Calculated properties

Compound; Space group; Functional; Magnetic moment [μB/atom]
TlCuO2; Cmcm; r2SCAN+U; 0.00
Sc6Ca2S9; P-31m, no. 162; r2SCAN+rVV10; 0.00